Computed values

Q: What does r²SCAN give for RhAg8 (001) (#139) (t_film = 4.1 Å)?
A: The work function is 4.51 eV.

Task: estimate the HSE result for Cu2HgSiS3Se (010) (#8) (t_film = 15.5 Å).
Answer: mean distance to the nearest neighbour 2.241 Å, distance between the film's outermost nuclei 15.52 Å and shortest distance between two atoms 2.060 Å